Computed values

amorphous InGaZnO4 of low density (4.75 g/cm³), In atom (bonded to 4 O; 3.88 Å from the defect) at interstitial H (charge -1; as a hydroxyl; nearest metals Zn at 2.6 Å, In at 2.8 Å, In at 2.8 Å, Zn at 2.9 Å and Zn at 3.1 Å)
functional: HSE06 on r2SCAN geometries
remark: such values missed their lab check, which had only other elements; a learned potential made the glass; it may ionize in a larger cell; metals trap two of the electrons, and in HSE06 such forms are almost never as stable as charge +1
quadrupole coupling C_Q of ¹¹⁵In: -292 MHz

methylated amorphous SiO2 with 2.8 Si-CH3/nm² and 1.4 OH/nm² (model of SiOCH), reaction O-H* + RuCp2 → O-Ru(C5H5)* + CpH (RuCp2 = bis(cyclopentadienyl)ruthenium) at a full inhibitor layer of (dimethylamino)trimethylsilane (bound by SiMe3(NMe2) + H* → SiC3H9* + C2H7N; 0.7 per nm²), 1.45 nm² cell, gas at 10 Pa
functional: transition-state theory on r2SCAN+rVV10
remark: not checked against measurements; one patch of a glass that a learned potential made; the slab may have a lower form; with estimated vibrations
log10 of the rate constant of desorption of the gaseous product in s⁻¹ (250 °C): 5.2
log10 of the reaction probability per collision (250 °C): -24.1